ωB97M-V//ωB97X-D3(BJ) run on gaseous TaF5(NCMe), name: (acetonitrile)pentafluorotantalum finished: share of the extra electron's orbital in the relaxed anion that lies outside the free atoms' occupied shells = 6 %, root-mean-square radius of the extra electron's orbital in the relaxed anion = 1.9 Å
ωB97M-V//ωB97X-D3(BJ) run on gaseous SnMe3(NEt2), name: (diethylamido)trimethyltin (remark: the ion is at best metastable) finished: share of the extra electron's orbital in the relaxed anion that lies outside the free atoms' occupied shells = 7 %, root-mean-square radius of the extra electron's orbital in the relaxed anion = 2.4 Å